Simulation summary

Within PBE0-D3(BJ)/SMD//B3LYP-D4, the wet-etch step in which aqueous F⁻ breaks the Si-C bond of the SiC or SiCO model cluster SiF3-CH2CH2SiH3 (1 M etchant, 3 more waters treated explicitly, associative channel) (remark: this method missed its lab check) is found to have a Gibbs energy of the reactant complex relative to the separated reactants (25 °C) of 31.0 kJ/mol, a Gibbs energy of the first transition state relative to the separated reactants (Si-F forms and Si-O forms, 25 °C) of 98.9 kJ/mol, a Gibbs energy of the intermediate relative to the separated reactants (adduct, 25 °C) of 30.3 kJ/mol, a Gibbs energy of the second transition state relative to the separated reactants (Si-C breaks and H transfer, 25 °C) of 123.0 kJ/mol and a Gibbs energy of the product complex relative to the separated reactants (25 °C) of -96.5 kJ/mol.

the aqueous cleavage of the Ge-Ge bond of GeH2(GeH3)-GeH3 (a cluster model of germanium) by OH⁻ (no further explicit waters, etchant at 1 mol/L, associative path) was studied in ωB97M-V/C-PCM//B3LYP-D4 (remark: this method missed its lab check; with so few waters the separated reactants lie too high, so the etchant seems too reactive), where its Gibbs energy of the reactant complex relative to the separated reactants (25 °C) equals 20.6 kJ/mol, its Gibbs energy of the first transition state relative to the separated reactants (Ge-O forms, 25 °C) equals 15.4 kJ/mol, its Gibbs energy of the first intermediate relative to the separated reactants (adduct, 25 °C) equals 4.6 kJ/mol, its Gibbs energy of the second transition state relative to the separated reactants (Ge-Ge breaks, 25 °C) equals 31.9 kJ/mol, its Gibbs energy of the second intermediate relative to the separated reactants (with the bond broken and a new group on the center, 25 °C) equals -7.5 kJ/mol and its Gibbs energy of the third transition state relative to the separated reactants (H transfer, 25 °C) equals 43.2 kJ/mol.